Formula & Space group & Case & Method & Remark & Result \\
\hline
Tb2Ni2In & P4/mbm & - & PBE & - & volume 20.2 Å^3/atom \\
ZrTi2TaVN5 & #44 & - & PBE & - & longest center-to-vertex distance in the Ta coordination polyhedron 2.179 Å \\
Si4GeC3 & #215 & +2% uniaxial strain along [111] & PBE & doubtful & mean density of states in a window of roughly ±0.2 eV centred on EF 0.105 states/eV per atom \\
ReO3 & #182 & +1.5% biaxial strain in the (0001) plane & PBEsol & - & out-of-plane strain normal to (0001) -1.076 % \\